[ωB97X-D3(BJ)] gas-phase ligand exchange between Mo(N(CH₃)₂)4 and Si₂H₆ yielding MoH(N(CH₃)₂)3 and CH₃N(CH₃)SiH₂SiH₃: Mo-N distance (reacting bond in the first reactant) = 1.93 Å, Mo-N Mayer bond order (reacting bond in the first reactant) = 0.96, Hirshfeld charge on the Mo in the first reactant = 0.64 e, Si-H distance (reacting bond in the second reactant) = 1.49 Å, Si-H Mayer bond order (reacting bond in the second reactant) = 0.95, Hirshfeld charge on the Si at the reaction site in the second reactant = 0.2 e